Computed values

DFT (PBEsol) predicts that AlSc (Pm-3m) has a formation energy of -0.43 eV atom⁻¹.